Computed values

Task: estimate the HSE06 hybrid DFT result for the Fᵢ-Al_Ga complex in indium gallium zinc oxide (InGaZnO₄) in P2/m, monoclinic (S = 3/2 center in charge state +2, symmetry close to C1, host with ordered rows of Ga and Zn).
Answer: integrated spin density summed over all Al sites -0.01 electrons, integrated spin density summed over all F sites 0.03 electrons, integrated spin density summed over all Ga sites -0.04 electrons, integrated spin density summed over all In sites -0.01 electrons, integrated spin density summed over all O sites 3.01 electrons and integrated spin density summed over all Zn sites 0.03 electrons

Q: What does PBEsol on HSE06 geometries give for La on Al's site in alpha-Al2O3 in R-3c (charge +1, spin 1/2, about C1 symmetry)?
A: The integrated spin density summed over all Al sites is 0.00 electrons, the integrated spin density summed over all La sites is 0.04 electrons and the integrated spin density summed over all O sites is 0.96 electrons.

Task: estimate the HSE06 hybrid DFT result for the point defect Ge_N in 2H-aluminium nitride (charge state +1, S = 1, approximately Cs symmetry).
Answer: integrated spin density summed over all Al sites 0.47 electrons, integrated spin density summed over all Ge sites 0.93 electrons and integrated spin density summed over all N sites 0.60 electrons

Task: estimate the r²SCAN on HSE06 geometries result for the N_O-Al_Hf complex in monoclinic hafnium dioxide (q = +1, S = 1/2, 3-fold coordinated O site with a mean Hf–O distance of 2.08 Å, approximate C1 symmetry) (remark: this charge is never the stable one).
Answer: integrated spin density summed over all Al sites 0.00 electrons, integrated spin density summed over all Hf sites 0.00 electrons, integrated spin density summed over all N sites 0.74 electrons and integrated spin density summed over all O sites 0.26 electrons

Task: estimate the HSE06 hybrid DFT result for Al on Si's site next to interstitial Cr in diamond cubic Si in Fd-3m (charge 0, spin 5/2, about C3v symmetry).
Answer: integrated spin density summed over all Al sites 0.08 electrons, integrated spin density summed over all Cr sites 3.98 electrons and integrated spin density summed over all Si sites 0.95 electrons